formula	space group	functional	remark	energy of mixing from K2ThI6 and K2ThBr6 in the P-31m structure [meV/atom]
K2ThI2Br4	#12	HSE06+D3(BJ)	doubtful: the cell and its end members may not have kept one structure	1.820
K2ThI5Br	#8	HSE06+D3(BJ)	doubtful: the cell and its end members may not have kept one structure	0.947